Simulation summary

PBE+D3(BJ) predicts that Nb4S3Se5 (#156) (-3% biaxial strain in the (0001) plane) (remark: doubtful: the average over energy may be far from the value at the Fermi level itself, and can even change the other way) has a density of electronic states g(E) within roughly 0.4 eV on either side of the Fermi level of 0.680 states/eV per atom. GGA-PBE gives CuGe2N3 (#36) a density of electronic states g(E) within roughly 0.4 eV on either side of the Fermi level of 0.048 states/eV per atom. GGA-PBE predicts that BiAgLi2 (#221) (remark: doubtful) has a density of electronic states g(E) within roughly 0.4 eV on either side of the Fermi level of 0.338 states/eV per atom. GGA-PBEsol predicts that Mo2WN3 (#194) (-0.8% biaxial strain in the (0001) plane) has a density of electronic states g(E) within roughly 0.4 eV on either side of the Fermi level of 0.454 states/eV per atom, an E_strain of 3.182 meV atom⁻¹ and a direction-averaged in-plane stress σ_ip (positive for tension) of -6.032 GPa. AM05 gives RuNiCo2Si8 (#25) a density of electronic states g(E) within roughly 0.4 eV on either side of the Fermi level of 0.366 states/eV per atom. GGA-PBEsol predicts that Al2Mo3Ti3C4 (#156) (at 2.5 GPa) has a density of electronic states g(E) within roughly 0.4 eV on either side of the Fermi level of 0.411 states/eV per atom. r2SCAN+rVV10 gives Pt3Zr2S2Se8 (#164) a density of electronic states g(E) within roughly 0.4 eV on either side of the Fermi level of 0.137 states/eV per atom. LDA gives In2PI (P3m1) (at 6 GPa) a density of electronic states g(E) within roughly 0.4 eV on either side of the Fermi level of 0.250 states/eV per atom.